First-principles data

formula & space group & theory & shear modulus [GPa] & Young's modulus [GPa] & Poisson ratio & density [g/cm³] & hydrostatic bulk modulus [GPa] & universal anisotropy index \\
\hline
Y4Ni2Zn3 & P2/m, monoclinic & r²SCAN & 30.2 & 78.9 & 0.30 & 6.01 & 67.1 & 0.34 \\